| Crystal | Symmetry | Case | Theory | ΔE relative to the P222 configuration [meV/atom] |
|---|---|---|---|---|
| CuAgZnBr4 | P1 | P1 order with 50% unlike pairs | r²SCAN | 15.50 |